Computed values

PET-OMat-S (machine-learned potential) predicts that an intermetallic ZnBi(001) slab (Pbca, No. 61) (4.1 Å thick) has a specific surface energy of 0.16 J m⁻².
PET-MAD-S 1.6 (machine-learned potential) gives an alpha-sodium vanadium trioxide(001) slab (8.3 Å thick) a specific surface energy of 0.52 J m⁻².